| Compound | Space group | Functional | Result |
|---|---|---|---|
| RbCsMgBr2Cl2 | I4mm | vdW-DF2 | electron effective mass 0.38 m0 |
| Zr2TeSe6 | C2/m | DFT-PBEsol | average distance from Zr to its 6 nearest neighbors 2.686 Å |
| Cd2SeTe | Pmm2 | DFT (r2SCAN) | lowest zone-center optical phonon frequency (negative if imaginary) 26.84 cm⁻¹; lattice thermal conductivity at room temperature, averaged over x, y and z 3.688 W/(m·K); Tr(κ_L)/3 at room temperature with zero isotopic mass variance 3.734 W/(m·K) |
| GaB4N3P2 | Cm | DFT-PBEsol | ρ_calc 3.897 g/cc; ⟨d_NN⟩ 1.700 Å; cell parameter a 10.54 Å; b lattice parameter 2.654 Å; unit cell dimension c 7.787 Å; lattice parameter β (conventional cell) 121.9 degrees |